Calculated properties

1. Be3B2O6 in P42/mnm, -3% uniaxial strain along [100], other dimensions held: PBEsol total energy per atom referenced to zero strain 6.890 meV atom⁻¹, uniaxial stress (tension positive) -10.39 GPa
2. CoFe in Cmmm, -3% biaxial strain in the (001) plane: EAM (force field) total energy per atom referenced to zero strain 25.81 meV atom⁻¹, mean in-plane stress σ_∥ (positive = tensile) -13.05 GPa
3. Ge3Si in R3m, -0.75% biaxial strain in the (0001) plane: Tersoff (force field) total energy per atom referenced to zero strain 1.510 meV atom⁻¹, mean in-plane stress σ_∥ (positive = tensile) -1.484 GPa
4. SiO2 in I-4, -0.75% biaxial strain in the (110) plane: Tersoff (force field) total energy per atom referenced to zero strain 0.520 meV atom⁻¹, mean in-plane stress σ_∥ (positive = tensile) -0.659 GPa
5. Mg6CdZnO8 in P2/m, +1.5% biaxial strain in the (010) plane: PET-MAD-S 1.6 (machine-learned potential) total energy per atom referenced to zero strain 4.848 meV atom⁻¹, mean in-plane stress σ_∥ (positive = tensile) 5.087 GPa
6. Ni3Sn2Sb2 in Cm, +1.5% biaxial strain in the (001) plane: MACE-MPA-0 (machine-learned potential) total energy per atom referenced to zero strain 3.631 meV atom⁻¹, mean in-plane stress σ_∥ (positive = tensile) 2.051 GPa
7. Al6ScInN8 in R-3m, +1% biaxial strain in the (0001) plane: PET-OMAD-S+D3(BJ) (machine-learned potential) total energy per atom referenced to zero strain 3.553 meV atom⁻¹, mean in-plane stress σ_∥ (positive = tensile) 6.271 GPa
8. Mg2SnGeO6 in R3, +4.5% shear strain between [1-100] and [0001]: PET-OMat-S (machine-learned potential) total energy per atom referenced to zero strain 4.517 meV atom⁻¹, τ_shear 2.901 GPa
9. Li2BiNbO6 in R3, -1.5% biaxial strain in the (0001) plane: PBEsol total energy per atom referenced to zero strain 3.669 meV atom⁻¹, mean in-plane stress σ_∥ (positive = tensile) -3.248 GPa
10. Zr3GeO8 in I-42m, -1% uniaxial strain along [100]: rigid-ion Morse (force field) total energy per atom referenced to zero strain -24.44 meV atom⁻¹, uniaxial stress (tension positive) 5.983 GPa
11. HfZr2TiSe8 in P2/m, +1% biaxial strain in the (100) plane: r2SCAN+D3(BJ) total energy per atom referenced to zero strain 2.025 meV atom⁻¹, mean in-plane stress σ_∥ (positive = tensile) 1.384 GPa
12. BaMg2P2 in P-3m1, +2.25% biaxial strain in the (0001) plane, other dimensions held: PET-OMat-S+D3(BJ) (machine-learned potential) total energy per atom referenced to zero strain 9.790 meV atom⁻¹, mean in-plane stress σ_∥ (positive = tensile) 2.687 GPa